First-principles data

When a Ca dopant on a Ga site (CaGa) in GaN (charge 0, spin 1/2, about Cs symmetry, nucleus: Ga with 4 N at 1.93 to 1.96 Å, 1.96 Å from the atom with the most spin, mean of 2 alike) is calculated with DD-PBE0 on HSE06 geometries (remark: the isotropic part lacks core polarization), the isotropic hyperfine parameter a(⁶⁹Ga) is -92.4 MHz and the ⁶⁹Ga anisotropic hyperfine parameter b (A∥ = a + 2b) is 1.78 MHz. We ran DD-PBE0 on HSE06 geometries on the Mg-N pair (MgGa–NO) in β-Ga2O3 [C2/m] (charge +3, spin 1/2, on the O site with 3 Ga at a mean 1.91 Å and the Ga site with 6 O at a mean 2.00 Å, about C1 symmetry, nucleus: Ga with 4 O at 1.79 to 2.03 Å, 2.76 Å from the atom with the most spin) (remark: the isotropic part lacks core polarization) and found that its isotropic hyperfine parameter a(⁶⁹Ga) is 42.1 MHz and its ⁶⁹Ga anisotropic hyperfine parameter b (A∥ = a + 2b) is 5.52 MHz. We ran r²SCAN on HSE06 geometries on the Ga-N pair (GaAs–NAs) in AsGa (charge 0, spin 1, about Cs symmetry, nucleus: Ga with 3 As at 2.44 to 2.45 Å and 1 Ga at 2.59 Å, 2.59 Å from the atom with the most spin, mean of 2 alike) (remark: the ground state is unsure; the isotropic part lacks core polarization; in a test radical the isotropic part was over 25% off the all-electron value) and found that its isotropic hyperfine parameter a(⁶⁹Ga) is 150 MHz and its ⁶⁹Ga anisotropic hyperfine parameter b (A∥ = a + 2b) is 35.1 MHz.